Compound, Theory, Result
trigonal BaMg2P2(0001)/cubic SrTiO3(110) heterostructure, r²SCAN+rVV10 with HSE06 band edges, valence band offset (BaMg2P2 relative to SrTiO3) 2.76 eV; conduction band offset (BaMg2P2 relative to SrTiO3) 1.18 eV
cubic Rb2PtCl6(110)/cubic CaO(100) heterostructure, r²SCAN+rVV10 with HSE06 band edges, valence band offset (Rb2PtCl6 relative to CaO) -1.78 eV; conduction band offset (Rb2PtCl6 relative to CaO) -4.08 eV
tetragonal Ag2BaGeS4(001)/t-HfO2(001) heterostructure, r²SCAN+rVV10 with HSE06 band edges, valence band offset (Ag2BaGeS4 relative to HfO2) 3.35 eV; conduction band offset (Ag2BaGeS4 relative to HfO2) -1.33 eV
cubic AlAs(110)/chalcopyrite AgAlTe2(101) heterostructure, r²SCAN+rVV10 with HSE06 band edges, valence band offset (AlAs relative to AgAlTe2) -0.0356 eV; conduction band offset (AlAs relative to AgAlTe2) -0.0178 eV